First-principles data

With r²SCAN, we obtain for Mg6PdIn (P4/mmm) a plasma frequency of 6.34 eV, a rms Fermi velocity of 10.2 ×10⁵ m/s, a resistivity times mean free path of 13.2 ×10⁻¹⁶ Ω m², a lowest plasma frequency of 6.11 eV, a highest plasma frequency of 6.45 eV and a resistivity times mean free path along best axis of 12.7 ×10⁻¹⁶ Ω m². With r²SCAN, we obtain for Ni15PdGe4 (P4/mmm) a plasma frequency of 2.20 eV, a rms Fermi velocity of 1.66 ×10⁵ m/s, a resistivity times mean free path of 21.4 ×10⁻¹⁶ Ω m², a lowest plasma frequency of 1.47 eV, a highest plasma frequency of 2.49 eV and a resistivity times mean free path along best axis of 16.4 ×10⁻¹⁶ Ω m². With r²SCAN, we obtain for Li2CoIn8 (P4/mmm) a plasma frequency of 4.66 eV, a rms Fermi velocity of 7.19 ×10⁵ m/s, a resistivity times mean free path of 17.2 ×10⁻¹⁶ Ω m², a lowest plasma frequency of 3.67 eV, a highest plasma frequency of 5.08 eV and a resistivity times mean free path along best axis of 14.6 ×10⁻¹⁶ Ω m². With r²SCAN, we obtain for Y2MgAg3 (P-3m1) a plasma frequency of 3.45 eV, a rms Fermi velocity of 4.02 ×10⁵ m/s, a resistivity times mean free path of 18.2 ×10⁻¹⁶ Ω m², a lowest plasma frequency of 3.38 eV, a highest plasma frequency of 3.58 eV and a resistivity times mean free path along best axis of 17.3 ×10⁻¹⁶ Ω m². Calculations on MgNiAu2O6 (C2/c) with r2SCAN+U yield a plasma frequency of 1.30 eV, a rms Fermi velocity of 1.47 ×10⁵ m/s, a resistivity times mean free path of 47.1 ×10⁻¹⁶ Ω m², a lowest plasma frequency of 0.71 eV, a highest plasma frequency of 1.79 eV and a resistivity times mean free path along best axis of 27.2 ×10⁻¹⁶ Ω m². Calculations on Rb2Sc(IO3)6 (R-3) with r²SCAN yield a plasma frequency of 0.65 eV, a rms Fermi velocity of 0.83 ×10⁵ m/s, a resistivity times mean free path of 101 ×10⁻¹⁶ Ω m², a lowest plasma frequency of 0.58 eV, a highest plasma frequency of 0.68 eV and a resistivity times mean free path along best axis of 93.7 ×10⁻¹⁶ Ω m². With r²SCAN, we obtain for ScZr9In2 (P4/mmm) a plasma frequency of 2.55 eV, a rms Fermi velocity of 2.32 ×10⁵ m/s, a resistivity times mean free path of 19.8 ×10⁻¹⁶ Ω m², a lowest plasma frequency of 2.20 eV, a highest plasma frequency of 2.71 eV and a resistivity times mean free path along best axis of 17.3 ×10⁻¹⁶ Ω m². With r²SCAN, we obtain for TiFe2Ni9 (P4/mmm) a plasma frequency of 3.57 eV, a rms Fermi velocity of 2.89 ×10⁵ m/s, a resistivity times mean free path of 15.3 ×10⁻¹⁶ Ω m², a lowest plasma frequency of 2.81 eV, a highest plasma frequency of 3.90 eV and a resistivity times mean free path along best axis of 13.0 ×10⁻¹⁶ Ω m². Calculations on Pt2ZrSi (Cmcm) with r²SCAN yield a plasma frequency of 3.53 eV, a rms Fermi velocity of 4.51 ×10⁵ m/s, a resistivity times mean free path of 18.9 ×10⁻¹⁶ Ω m², a lowest plasma frequency of 2.43 eV, a highest plasma frequency of 4.31 eV and a resistivity times mean free path along best axis of 12.4 ×10⁻¹⁶ Ω m². Calculations on YRh4CuGa2 (P4/mmm) with r²SCAN yield a plasma frequency of 3.74 eV, a rms Fermi velocity of 4.45 ×10⁵ m/s, a resistivity times mean free path of 16.8 ×10⁻¹⁶ Ω m², a lowest plasma frequency of 3.23 eV, a highest plasma frequency of 3.97 eV and a resistivity times mean free path along best axis of 15.4 ×10⁻¹⁶ Ω m². Calculations on PdPt6Cu5 (P2/m) with r²SCAN yield a plasma frequency of 4.97 eV, a rms Fermi velocity of 3.86 ×10⁵ m/s, a resistivity times mean free path of 9.07 ×10⁻¹⁶ Ω m², a lowest plasma frequency of 4.06 eV, a highest plasma frequency of 5.64 eV and a resistivity times mean free path along best axis of 7.37 ×10⁻¹⁶ Ω m². Calculations on V4Mo3Rh (Pmmm) with r²SCAN yield a plasma frequency of 4.85 eV, a rms Fermi velocity of 4.55 ×10⁵ m/s, a resistivity times mean free path of 10.6 ×10⁻¹⁶ Ω m², a lowest plasma frequency of 4.65 eV, a highest plasma frequency of 5.07 eV and a resistivity times mean free path along best axis of 10.0 ×10⁻¹⁶ Ω m². With r²SCAN, we obtain for SrPdGa4 (Cmcm) a plasma frequency of 4.61 eV, a rms Fermi velocity of 7.09 ×10⁵ m/s, a resistivity times mean free path of 17.7 ×10⁻¹⁶ Ω m², a lowest plasma frequency of 3.82 eV, a highest plasma frequency of 5.45 eV and a resistivity times mean free path along best axis of 12.8 ×10⁻¹⁶ Ω m². With r²SCAN, we obtain for Fe4Pd3Pt (Pmma) a plasma frequency of 5.46 eV, a rms Fermi velocity of 4.85 ×10⁵ m/s, a resistivity times mean free path of 11.0 ×10⁻¹⁶ Ω m², a lowest plasma frequency of 5.44 eV, a highest plasma frequency of 5.47 eV and a resistivity times mean free path along best axis of 10.1 ×10⁻¹⁶ Ω m². Calculations on La2NiGeN (P2_1/m) with r²SCAN yield a plasma frequency of 2.24 eV, a rms Fermi velocity of 3.01 ×10⁵ m/s, a resistivity times mean free path of 32.0 ×10⁻¹⁶ Ω m², a lowest plasma frequency of 1.11 eV, a highest plasma frequency of 3.46 eV and a resistivity times mean free path along best axis of 14.2 ×10⁻¹⁶ Ω m². Calculations on Zr3As2P (Immm) with r²SCAN yield a plasma frequency of 4.83 eV, a rms Fermi velocity of 6.14 ×10⁵ m/s, a resistivity times mean free path of 13.7 ×10⁻¹⁶ Ω m², a lowest plasma frequency of 3.19 eV, a highest plasma frequency of 6.21 eV and a resistivity times mean free path along best axis of 8.81 ×10⁻¹⁶ Ω m². Calculations on Rb2PaUTe4 (P2/m) with r2SCAN+rVV10 yield a plasma frequency of 0.93 eV, a rms Fermi velocity of 2.20 ×10⁵ m/s, a resistivity times mean free path of 129 ×10⁻¹⁶ Ω m², a lowest plasma frequency of 0.13 eV, a highest plasma frequency of 1.31 eV and a resistivity times mean free path along best axis of 70.0 ×10⁻¹⁶ Ω m². With r²SCAN, we obtain for BaCo4B4 (P4_2/n) a plasma frequency of 2.25 eV, a rms Fermi velocity of 2.48 ×10⁵ m/s, a resistivity times mean free path of 26.4 ×10⁻¹⁶ Ω m², a lowest plasma frequency of 2.07 eV, a highest plasma frequency of 2.58 eV and a resistivity times mean free path along best axis of 18.9 ×10⁻¹⁶ Ω m². Calculations on TiTa2Nb (P4/mmm) with r²SCAN yield a plasma frequency of 5.81 eV, a rms Fermi velocity of 4.22 ×10⁵ m/s, a resistivity times mean free path of 6.72 ×10⁻¹⁶ Ω m², a lowest plasma frequency of 5.44 eV, a highest plasma frequency of 6.49 eV and a resistivity times mean free path along best axis of 5.23 ×10⁻¹⁶ Ω m². With r²SCAN, we obtain for YMg2Cu2 (P21/m) a plasma frequency of 3.99 eV, a rms Fermi velocity of 5.04 ×10⁵ m/s, a resistivity times mean free path of 16.9 ×10⁻¹⁶ Ω m², a lowest plasma frequency of 3.57 eV, a highest plasma frequency of 4.38 eV and a resistivity times mean free path along best axis of 14.7 ×10⁻¹⁶ Ω m². Calculations on C14 NbCo2 (P63/mmc) with r²SCAN yield a plasma frequency of 2.80 eV, a rms Fermi velocity of 1.77 ×10⁵ m/s, a resistivity times mean free path of 12.8 ×10⁻¹⁶ Ω m², a lowest plasma frequency of 2.75 eV, a highest plasma frequency of 2.83 eV and a resistivity times mean free path along best axis of 12.2 ×10⁻¹⁶ Ω m². Calculations on SrMgCu4 (F-43m) with r²SCAN yield a plasma frequency of 4.53 eV, a rms Fermi velocity of 4.25 ×10⁵ m/s and a resistivity times mean free path of 11.7 ×10⁻¹⁶ Ω m². Calculations on Zr4AgIn5 (P4/mmm) with r²SCAN yield a plasma frequency of 4.47 eV, a rms Fermi velocity of 5.55 ×10⁵ m/s, a resistivity times mean free path of 14.6 ×10⁻¹⁶ Ω m², a lowest plasma frequency of 3.32 eV, a highest plasma frequency of 4.95 eV and a resistivity times mean free path along best axis of 12.0 ×10⁻¹⁶ Ω m². With r²SCAN, we obtain for Sr2AuIn2 (Amm2) a plasma frequency of 4.33 eV, a rms Fermi velocity of 6.90 ×10⁵ m/s, a resistivity times mean free path of 19.1 ×10⁻¹⁶ Ω m², a lowest plasma frequency of 2.92 eV, a highest plasma frequency of 5.17 eV and a resistivity times mean free path along best axis of 14.2 ×10⁻¹⁶ Ω m². With r²SCAN, we obtain for Ti4PdBi (C2/m) a plasma frequency of 2.81 eV, a rms Fermi velocity of 2.51 ×10⁵ m/s, a resistivity times mean free path of 17.0 ×10⁻¹⁶ Ω m², a lowest plasma frequency of 2.22 eV, a highest plasma frequency of 3.38 eV and a resistivity times mean free path along best axis of 12.0 ×10⁻¹⁶ Ω m². With r²SCAN, we obtain for ScPt5Zn4 (P4/mmm) a plasma frequency of 4.96 eV, a rms Fermi velocity of 6.75 ×10⁵ m/s, a resistivity times mean free path of 15.4 ×10⁻¹⁶ Ω m², a lowest plasma frequency of 4.57 eV, a highest plasma frequency of 5.15 eV and a resistivity times mean free path along best axis of 13.8 ×10⁻¹⁶ Ω m². Calculations on SrIn6Sn2 (P4/mmm) with r²SCAN yield a plasma frequency of 5.14 eV, a rms Fermi velocity of 8.18 ×10⁵ m/s, a resistivity times mean free path of 16.5 ×10⁻¹⁶ Ω m², a lowest plasma frequency of 4.90 eV, a highest plasma frequency of 5.26 eV and a resistivity times mean free path along best axis of 16.2 ×10⁻¹⁶ Ω m². Calculations on Y2RuF2 (I4/mmm) with r²SCAN yield a plasma frequency of 2.63 eV, a rms Fermi velocity of 4.59 ×10⁵ m/s, a resistivity times mean free path of 34.1 ×10⁻¹⁶ Ω m², a lowest plasma frequency of 0.80 eV, a highest plasma frequency of 3.17 eV and a resistivity times mean free path along best axis of 23.6 ×10⁻¹⁶ Ω m². With r2SCAN+rVV10, we obtain for Ba2CaAu3Bi4 (P-4m2) a plasma frequency of 3.54 eV, a rms Fermi velocity of 9.99 ×10⁵ m/s, a resistivity times mean free path of 41.3 ×10⁻¹⁶ Ω m², a lowest plasma frequency of 1.25 eV, a highest plasma frequency of 4.24 eV and a resistivity times mean free path along best axis of 29.1 ×10⁻¹⁶ Ω m². Calculations on Ti6Rh7Al16 (Fm-3m) with r²SCAN yield a plasma frequency of 2.53 eV, a rms Fermi velocity of 2.60 ×10⁵ m/s, a resistivity times mean free path of 22.4 ×10⁻¹⁶ Ω m² and a spin polarisation of current of -2 %. With r²SCAN, we obtain for Sr2Pt7AlAs3 (I-4m2) a plasma frequency of 2.36 eV, a rms Fermi velocity of 3.54 ×10⁵ m/s, a resistivity times mean free path of 33.0 ×10⁻¹⁶ Ω m², a lowest plasma frequency of 1.22 eV, a highest plasma frequency of 2.77 eV and a resistivity times mean free path along best axis of 24.1 ×10⁻¹⁶ Ω m². With r²SCAN, we obtain for La2GeSi (Pmc2_1) a plasma frequency of 2.51 eV, a rms Fermi velocity of 2.97 ×10⁵ m/s, a resistivity times mean free path of 25.8 ×10⁻¹⁶ Ω m², a lowest plasma frequency of 2.06 eV, a highest plasma frequency of 3.21 eV and a resistivity times mean free path along best axis of 17.7 ×10⁻¹⁶ Ω m².